Formula & Space group & Case & Theory & Remark & top zone-centre optical mode [cm-1] \\
\hline
hexagonal niobium diboride & - & - & vdW-DF3-opt2 & without LO-TO splitting & 792 \\
ordered Hf₁.₅Zr₀.₅Sn & P4̄m2, #115 & -1.5% (001) biaxial strain & PET-OMat-S (machine-learned potential) & without LO-TO splitting & 223 \\
ordered Sc₀.₂In₀.₆Ga₀.₂N & R3m, #160 & -2.25% (0001) biaxial strain & HSE & without LO-TO splitting & 722 \\
LiNa₂N₉ & C2/m, #12 & - & r²SCAN & without LO-TO splitting & 2197 \\
Cd2Zn3S2Te3 & R3m & +1.6% biaxial strain in the (0001) plane & r²SCAN & without LO-TO splitting & 309 \\
In₅Ag & P4/mmm, #123 & - & HSE & without LO-TO splitting & 111 \\
ordered In₀.₅Ga₀.₅SeI & Cm, #8 & +1.5% biaxial strain in (010), no Poisson relaxation & r²SCAN+D3(BJ) & without LO-TO splitting & 262 \\
Co₄TiSc & F4̄3m, #216 & - & r²SCAN & without LO-TO splitting & 350 \\
AgCu2SbS4 & I-42m & - & LDA & without LO-TO splitting & 317 \\
ordered Zn₀.₅Hg₀.₅Se & Cm, #8 & +2% strain along the [001] axis, no transverse cell relaxation & r²SCAN & without LO-TO splitting & 198 \\
OsPbF₆ & R3̄, #148 & - & r²SCAN & doubtful: the run may have ended in a false, metastable or unconverged electronic or spin state; without LO-TO splitting & 617 \\
ordered Ga₀.₂₅Al₀.₇₅As₀.₇₅Sb₀.₂₅ & Pmm2, #25 & - & PET-MAD-S 1.6 (machine-learned potential) & without LO-TO splitting & 375 \\